Simulation summary

When CsRbLi4F6 (space group Cmmm, no. 65) is calculated with hybrid DFT (HSE06) (remark: doubtful: it includes the strain energy of another functional's geometry), the heat of formation is -2.90 eV/atom.

When CdZnGe2Sb4 (space group I-4, no. 82) is calculated with hybrid DFT (HSE06), the calculated band gap E_g is 0.24 eV.

We ran DFT (PBEsol) on HfZr3Au4Al4 (space group Imm2, no. 44) (remark: doubtful: it relaxed to a cell whose proportions differ from the given one's by over 8%) and found that its V/N is 18.0 Å3/atom.

When PbSc2HfO6 (space group R3, no. 146) is calculated with DFT (PBEsol), the electron effective mass m* is 1.06 m₀.

We ran DFT (PBEsol) on Tl2FBr (space group R-3m) and found that its K_0 is 29 GPa.

When Ti2V3 (space group Fmmm, no. 69) is calculated with hybrid DFT (HSE06), the heat of formation is 0.10 eV/atom.

We ran hybrid DFT (HSE06) on YMoPb (space group P4/nmm, no. 129) and found that its average DOS within approximately ±0.2 eV of the Fermi level is 0.883 states/eV per atom.

We ran AM05 on LiAuO2 (space group Cmcm, no. 63) and found that its electron effective mass m* is 0.88 m₀.

When CaLaIn4 (space group Imm2, no. 44) is calculated with vdW-DF2, the heat of formation is -0.37 eV/atom.

We ran HSE06+D3(BJ) on W2MoS6 (space group Cm, no. 8) (biaxial ε_∥ = +1.2%, (001) plane) and found that its V/N is 17.0 Å3/atom.

We ran DFT (r2SCAN) on Sr4Zr3PbO12 (space group P-1, no. 2) and found that its electron effective mass m* is 0.48 m₀.

When Cd6Te5Se (space group Cm, no. 8) is calculated with DFT (LDA) (remark: doubtful: it includes the strain energy of another functional's geometry), the heat of formation is -0.36 eV/atom.